Computed values

## AlF2* → AlF* + F* on Rh(111)
harmonic transition-state theory on r²SCAN+rVV10//rev-vdW-DF2 results
remark: the same calculation in rev-vdW-DF2 missed its lab check on barriers; the slab's lower magnetic state isn't used
log10 of the forward rate constant in s⁻¹ (200 °C): -0.5
log10 of the forward rate constant in s⁻¹ (300 °C): 1.8
log10 of the forward rate constant in s⁻¹ (400 °C): 3.4
log10 of the backward rate constant in s⁻¹ (300 °C, per site at unit coverages): 10.7

## PtF6_ads + SiH3_ads → PtF5_ads + SiH3F_ads over PtSi(011) with Si termination (cell axes b < a < c)
harmonic transition-state theory on optB88-vdW//rev-vdW-DF2 results
remark: the same calculation in rev-vdW-DF2 missed its lab check on barriers; no saddle, as the path falls straight to the products; further bonds break past the saddle
log10 of the forward rate constant in s⁻¹ (200 °C, per site at unit coverages): 7.1
log10 of the forward rate constant in s⁻¹ (300 °C, per site at unit coverages): 8.0
log10 of the forward rate constant in s⁻¹ (400 °C, per site at unit coverages): 8.5
log10 of the backward rate constant in s⁻¹ (300 °C, per site at unit coverages): -3.9

## reaction Al(C2H5)2(Cp)* → Al(C2H5)2* + (Cp)* on Al-terminated θ-CuAl2(001)
harmonic transition-state theory on optB88-vdW//rev-vdW-DF2 results
remark: the same calculation in rev-vdW-DF2 missed its lab check on barriers
log10 of the forward rate constant in s⁻¹ (200 °C): 11.4
log10 of the forward rate constant in s⁻¹ (300 °C): 11.8
log10 of the forward rate constant in s⁻¹ (400 °C): 12.0
log10 of the backward rate constant in s⁻¹ (300 °C, per site at unit coverages): 7.0
log10 of the reaction probability per collision from the gas (300 °C): 0.0

## the reaction RuCl4* + AlH2* → AlH2Cl* + RuCl3* on Ru(0001)
harmonic transition-state theory on r²SCAN+rVV10//rev-vdW-DF2 results
remark: the same calculation in rev-vdW-DF2 missed its lab check on barriers; further bonds break past the saddle
log10 of the forward rate constant in s⁻¹ (200 °C, per site at unit coverages): 8.4
log10 of the forward rate constant in s⁻¹ (300 °C, per site at unit coverages): 9.2
log10 of the forward rate constant in s⁻¹ (400 °C, per site at unit coverages): 9.8
log10 of the backward rate constant in s⁻¹ (300 °C, per site at unit coverages): 4.9